Calculations on Ho₃O₆Sc in R3̄ with DFT-r2SCAN (remark: 4f levels left out) yield a calculated band gap of 5.07 eV. Calculations on Cs₂Li₆S₃Se in Cm with r²SCAN+rVV10 yield a volume of 22.2 Å³/atom. Calculations on 2H-lead iodide with G₀W₀@r²SCAN (with r²SCAN's spin-orbit coupling added) yield a calculated least direct gap by G0W0 with spin-orbit coupling of 2.61 eV and a calculated excess of the least direct gap over the band gap by G0W0 with spin-orbit coupling of 0.00 eV. With DFT-r2SCAN, we obtain for Ru₆Sb₃Ti₅ in R3m a spin polarisation of the current, negative for the minority spin of 0.0 %, a lowest plasma frequency of any direction of 1.00 eV, a highest plasma frequency of any direction of 1.09 eV, a resistivity times mean free path of 44.0 10⁻¹⁶ Ω m², a resistivity times mean free path, along the best axis of 41.4 10⁻¹⁶ Ω m² and a resistivity times mean free path, along the worst axis of 50.3 10⁻¹⁶ Ω m². Calculations on LaRu₂Si₂ in I4/mmm with isotropic Eliashberg theory in PBEsol yield a superconducting temperature by isotropic Eliashberg theory of 0.0 K. Calculations on AlLaO₆PbTi in R3 with DFT-r2SCAN yield a volume of 11.5 Å³/atom. Calculations on C₃O₂Ti₅ in R3̄m with r²SCAN+rVV10 yield a net moment of 0.00 μB/atom. With DFT-r2SCAN, we obtain for BaPdRh in Imma a volume of 20.8 Å³/atom.